calcium cadmium fluoride (CaCd3F8) [Pm-3m] by WC -> energy of mixing from CaF2 and CdF2 in the Fm-3m structure 1.500 meV/atom